Computed values

compound  symmetry  functional  V/N [Å3/atom]
Ge5TeSe4  C2/m  r²SCAN  23